DFT results

Within DFT (PBEsol), In4Ga3BN8 (Pm, #6) (remark: doubtful: it includes the strain energy of another functional's geometry) is found to have a formation energy of -0.36 eV per atom.
technetium mononitride (P63/mmc, #194) was studied in DFT (PBE), where its N(E) within ~0.2 eV of E_F equals 0.653 states/eV per atom and its mean Fermi speed equals 5.425 10⁵ m/s.
In experiments on FeS (P4/nmm), a = 3.676, c = 5.032 Å (mackinawite, Fe-rich Fe1+xS, x = 0.01-0.08) and the density is 4.3 g/cm³ (mackinawite, natural mineral, minor Ni, calculated from X-ray cell). Within PBE+D3(BJ), iron monosulfide (P4/nmm, #129) is found to have a lattice parameter a of 3.567 Å, a c lattice constant of 4.851 Å, a calculated density of 4.729 g/cm3 and a ⟨d_NN⟩ of 2.158 Å.
Within DFT (PBE), a 2D form of ordered Sb2Se1.5Te1.5 (+3% in-plane biaxial strain) is found to have a ⟨d_NN⟩ of 2.926 Å, a thickness t measured between outermost atomic centres of 7.368 Å, a minimum first-shell distance around Te of 3.025 Å and a longest Te–X distance (X = first-shell neighbor) of 3.163 Å.